{"formula": "CeOS", "sg": "P3m1", "case": "sheet, 1 layer", "xc": "PBE+D3(BJ)", "formation energy [eV per atom]": -2.52}
{"formula": "trigonal Al1 B1 N1 Sb1", "sg": "No. 156", "xc": "r2SCAN", "density of states within about 0.2 eV of the Fermi level [states/eV per atom]": 0.075}